intermetallic Pd3Au [No. 194]
functional: r²SCAN
remark: the magnetic order is undecided
magnetic moment: 0.17 Bohr magnetons per atom

YHf2WRe5 [Cmcm]
functional: r²SCAN
magnetic moment: 0.00 Bohr magnetons per atom

lithium niobium oxide LiNb3O6 [No. 193]
functional: r²SCAN
magnetic moment: 0.00 Bohr magnetons per atom

In2SbP [I-42d]
functional: r2SCAN+rVV10
magnetic moment: 0.00 Bohr magnetons per atom